According to r2SCAN, Ta3In (space group P4/mmm) (-2.4% biaxial strain in the (100) plane) has a computed electronic band gap of 0.00 eV.

According to rev-vdW-DF2, Hf3Te2 (space group I4/mmm) (+4.5% uniaxial strain along [100]) has a computed electronic band gap of 0.00 eV.